Within DFT (r2SCAN), In diffusion via vacancies in Pd2Si (P-62m) (substitutional on the Pd site, paired with V_Pd) is found to have a Bader charge of In (in the lowest state) of 0.65 e, a magnetic moment of In (in the lowest state) of 0 μB, a relaxation volume (in the lowest state) of 8.2 Å³, a shortest In-Pd distance (in the lowest state) of 2.66 Å and a shortest In-Si distance (in the lowest state) of 2.80 Å. An added In atom in Ta2C (P-3m1) (having taken the site of one C, which it pushed off) was studied in DFT (r2SCAN), where its Bader charge of In equals -0.44 e, its magnetic moment of In equals 0 μB, its relaxation volume equals 21.8 Å³, its shortest In-Ta distance equals 2.47 Å and its shortest In-C distance equals 2.65 Å. Te_As-Va_As in CuAu-I ordered In0.5Ga0.5As (In and Ga in alternate (001) planes (the real alloy is mostly random), charge 0, atom: In with 1 Ga at 2.71 Å, 2 As at 2.80 to 2.82 Å, 1 In at 2.94 Å and 1 Te at 3.43 Å, part of the defect) was studied in DFT (r2SCAN), where its Bader charge of In (ground state) equals 0.43 e and its change in the Bader charge of In (from the perfect crystal) equals -0.28 e. In diffusion via vacancies in Ni2Al3 (P-3m1) (substitutional on the Al site, paired with V_Al) was studied in DFT (r2SCAN), where its Bader charge of In (at the transition state) equals 0.03 e, its magnetic moment of In (at the transition state) equals 0 μB, its relaxation volume (at the transition state) equals 4.3 Å³, its shortest In-Ni distance (at the transition state) equals 2.49 Å and its shortest In-Al distance (at the transition state) equals 2.77 Å. an additional indium atom in the amorphous HfO2 matrix (charge state +3, averaged over cells) was studied in DFT (r2SCAN) (remark: a learned potential made the glass), where its Bader charge of In (at the start of migration) equals 1.96 e, its net spin moment (at the start of migration) equals 0.0 μB, its distance from In to its nearest atom (at the start of migration) equals 2.04 Å and its strain energy of the glass (at the start of migration) equals 4.03 eV. Within DFT (r2SCAN), an additional indium atom in the amorphous LaAlO3 matrix (q = +2, ensemble mean over amorphous models, lowest-energy site in each) (remark: a learned potential made the glass) is found to have a Bader charge of In of 1.32 e and a net spin moment of 1 μB. In substituting for W in amorphous Ta40W35Si25 (sample mean, one value per site) was studied in DFT (r2SCAN) (remark: a learned potential made the glass), where its Bader charge of In equals -0.09 e, its Bader volume of In equals 17.1 Å³, its magnetic moment of In equals 0 μB and its distance from In to its nearest atom equals 2.58 Å. In_i diffusion in NiSi2 (Fm-3m) was studied in DFT (r2SCAN), where its Bader charge of In (in the lowest state) equals 0.59 e, its magnetic moment of In (in the lowest state) equals 0 μB, its relaxation volume (in the lowest state) equals 27.9 Å³, its shortest In-Ni distance (in the lowest state) equals 2.52 Å and its shortest In-Si distance (in the lowest state) equals 2.73 Å. Within DFT (r2SCAN), Ru on In's site in zinc-blende InP (F-43m) (charge +1, atom: In with 4 P at 2.55 to 2.63 Å, 4.1 Å from the defect) is found to have a Bader charge of In (ground state) of 0.81 e and a change in the Bader charge of In (from the perfect crystal) of -0.01 e. Within DFT (r2SCAN), In on Ti's site in amorphous TiSi (mean over sites) (remark: a learned potential made the glass) is found to have a Bader charge of In of 0.08 e, a Bader volume of In of 18.8 Å³, a magnetic moment of In of 0 μB and a distance from In to its nearest atom of 2.69 Å. Within DFT (r2SCAN), (111) cleavage with In replacing Cu atoms at the fracture plane in Cu (Fm-3m) (indium sheet concentration 18.09/nm², equivalent to 1 in each primitive planar cell, neutral supercell, to be split at an interlayer distance of 2.06 Å, In in the still intact crystal) is found to have a Bader charge of In of 0.15 e, a shortest In-In distance of 2.527 Å and an expansion normal to the sheet of 0.99 Å. Within DFT (r2SCAN), Mo on In's site next to Zn on In's site in bixbyite In2O3 (Ia-3) (charge +2, on the In site with 6 O at 2.13 to 2.23 Å) is found to have a Bader charge of In (one atom 2.9 Å from the defect's centre) of 1.94 e, a Bader charge of O (one atom 3.0 Å from the defect's centre) of -1.17 e, a Bader charge of In (one atom 3.3 Å from the defect's centre) of 1.94 e, a Bader charge of O (one atom 3.4 Å from the defect's centre, the lower in value of 2 sorts there) of -1.28 e, a Bader charge of O (one atom 3.4 Å from the defect's centre, the higher in value of 2 sorts there) of -1.21 e and a Bader charge of In (one atom 3.8 Å from the defect's centre) of 1.94 e. Within DFT (r2SCAN), In migration by the vacancy mechanism in HfN (Fm-3m) (on Hf's site, paired with a vacancy of Hf) is found to have a Bader charge of In (at the transition state) of 1.63 e, a magnetic moment of In (at the transition state) of 0 μB, a relaxation volume (at the transition state) of 7.5 Å³ and a shortest In-N distance (at the transition state) of 2.20 Å. Within DFT (r2SCAN), In on W's site in amorphous WSi2 (mean over sites) (remark: a learned potential made the glass) is found to have a Bader charge of In of 0.42 e, a Bader volume of In of 16.6 Å³, a magnetic moment of In of 0 μB and a distance from In to its nearest atom of 2.64 Å. An In atom (in C2H6In; bonded to 2 C, and to 2 N of the surface) of the adsorbed product of the step N-H* + InMe3 → N-InMe2* + CH4 on Si(100)-(2×1) with every dimer capped by one NH2 and one H, the NH2 groups aligned on one side of the row (areal coverage of 0.85 per square nanometer) was studied in r2SCAN on r2SCAN+rVV10 geometries (remark: the product may have lower forms), where its Bader charge of In (ground state) equals 1.35 e, its Bader charge of In (with the core hole, counting its charge) equals 1.72 e and its adsorbate's gain of Bader electrons with the core hole (which overstates the charge transfer) equals 0.28. In substituting for Ru in amorphous Ru50Ti50 (sample mean, one value per site) was studied in DFT (r2SCAN) (remark: a learned potential made the glass), where its Bader charge of In equals -0.39 e, its Bader volume of In equals 19.4 Å³, its magnetic moment of In equals 0 μB and its distance from In to its nearest atom equals 2.65 Å. An In atom (in C2H6In; bonded to 2 C, and to 2 O of the surface) of the adsorbed product of the step O-H* + InMe3 → O-InMe2* + CH4 on hydroxylated rutile SnO2(110) with 4.7 terminal and 4.7 bridging OH per nm² (areal coverage of 0.78 per square nanometer) was studied in r2SCAN on r2SCAN+rVV10 geometries (remark: the product may have lower forms), where its Bader charge of In (ground state) equals 1.42 e, its Bader charge of In (with the core hole, counting its charge) equals 1.82 e and its adsorbate's gain of Bader electrons with the core hole (which overstates the charge transfer) equals 0.22. An added In atom in TiTaN2 (I4_1/amd) (ordered alloy, substitutional on the Ti sublattice via kick-out of the host Ti) was studied in DFT (r2SCAN), where its Bader charge of In equals 1.66 e, its magnetic moment of In equals 0 μB, its relaxation volume equals 29.0 Å³ and its shortest In-N distance equals 2.20 Å. In_C in Ti2CN (I4_1/amd) (ordered alloy) was studied in DFT (r2SCAN), where its Bader charge of In equals -0.43 e, its magnetic moment of In equals 0 μB, its relaxation volume equals 17.7 Å³, its shortest In-Ti distance equals 2.41 Å, its shortest In-C distance equals 3.04 Å and its shortest In-N distance equals 3.05 Å.